DFT results

Zr2PtPdAl2 (space group #187), silver dopant on a palladium site (AgPd), on 1 of 6 sublattice sites by r2SCAN+SOC (remark: doubtful) => substitution energy 1.26 eV
TiCu2Al (space group Fm-3m), Hf substituting for Ti, 1 in 8 by DFT-PBEsol => substitution energy -0.02 eV
VCo3 (space group #221), germanium dopant on a vanadium site (Ge_V), on 1 of 8 sublattice sites by PET-MAD-S 1.6 (machine-learned potential) => substitution energy 0.52 eV
cubic Laves phase LaAl2 (space group Fd-3m), Pb substituting for Al, 1 in 32 by hybrid DFT (HSE06) (remark: doubtful: it includes the strain energy of another functional's geometry) => substitution energy 0.28 eV
Sb4Te3 (space group R-3m), P substituting for Sb (site 2 of 4), 1 in 32 by rVV10 => substitution energy 0.82 eV
CuBC4N4 (space group #215), chlorine dopant on a carbon site (ClC), on 1 of 16 sublattice sites by SevenNet-0 (machine-learned potential) => substitution energy 2.48 eV
SnGeTe2 (space group #5), bismuth dopant on a tin site (BiSn) (site 2 of 3), on 1 of 9 sublattice sites by MACE-MPA-0 (machine-learned potential) => substitution energy 0.27 eV
L10 TiAl, gallium dopant on an aluminum site (GaAl), on 1 of 16 sublattice sites by DFT (LDA) (remark: doubtful: it includes the strain energy of another functional's geometry) => substitution energy -0.23 eV
InAl5As4Sb2 (space group #156), mercury dopant on an aluminum site (HgAl) (site 4 of 5), on 1 of 20 sublattice sites by hybrid DFT (HSE06) (remark: doubtful: it includes the strain energy of another functional's geometry) => substitution energy 1.15 eV
CaRh2GaSi (space group #129), copper dopant on a gallium site (CuGa), on 1 of 6 sublattice sites by DFT (r2SCAN) => substitution energy 1.06 eV
Cd4HgS3Te2 (space group Cm), P substituting for Te (site 1 of 2), 1 in 6 by hybrid DFT (HSE06) => substitution energy 1.60 eV
Ti2GaC MAX phase (space group #194), ruthenium dopant on a titanium site (RuTi), on 1 of 16 sublattice sites by r2SCAN+SOC (remark: doubtful: it includes the strain energy of another functional's geometry) => substitution energy 1.63 eV